Computed values

| compound | case | theory | lowest ω_opt(Γ) (< 0 if imaginary) [cm^-1] |
|---|---|---|---|
| TaSe2 | sheet, on the lattice of TaS2 | PBE | 139.8 |